First-principles data

At the DFT-PBEsol level, Sb2Se3 in No. 11 (remark: doubtful: the gap is so narrow that the bands may be crossed or inverted) shows a calculated band gap of 0.02 eV. Experiment gives Sb2Se3 (phase not stated) a band gap of 1.2 eV (direct, approximate value).
At the DFT-r2SCAN level, the (010) SnTa2O6 surface in No. 12 (3.8 Å thin film) shows a surface energy of 0.60 J/m².
According to r²SCAN+rVV10, a scandium dopant on a titanium site (Sc_Ti) (site 2 of 2) in GaTi8C4 in No. 12 (substitution level 1/16) has a density of states within about 0.4 eV of the Fermi level of 0.557 states/eV per atom.
According to DFT (LDA), Ti2Si in No. 140 has a density of states within about 0.4 eV of the Fermi level of 0.707 states/eV per atom.
According to DFT-HSE06, a manganese dopant on a scandium site (Mn_Sc) in orthorhombic perovskite AlScO3 (substitution level 1/8) (remark: doubtful) has a calculated widest gap near the Fermi level of 2.693 eV.
At the vdW-DF3-opt2 level, a 2D sheet of TiHf2Se2Te4 in No. 12 (1 monolayer) shows a formation energy of -0.85 eV per atom.
According to BLYP, Ti3Fe3AsP2 in P-62m (remark: doubtful: it includes the strain energy of another functional's geometry) has an energy of mixing from TiFeP and TiFeAs in the P-62m structure of 11.16 meV/atom.
According to SevenNet-l3i5 (machine-learned potential), the (110) surface of BeCd2O3 in Cmc21 (5.0 Å film) has a surface energy of 1.07 J/m².